Computed values

Compound & Method & Minimum atom–atom distance between film and substrate [Å] & Interfacial dipole [eV] \\
\hline
MoO₂(101) [P4₂/mnm] on a B₆O(011̄2) [R3̄m] substrate & r2SCAN+rVV10 & 1.43 & -1.82 \\